Simulation summary

- stannite Cu2CdSiTe4 (I-42m): DFT (r2SCAN) ΔH_f -0.24 eV/atom